Task: estimate the DFT (PBE) result for orthorhombic In2GaAlN4 (space group Aem2, No. 39).
Answer: volume 13 Å³/atom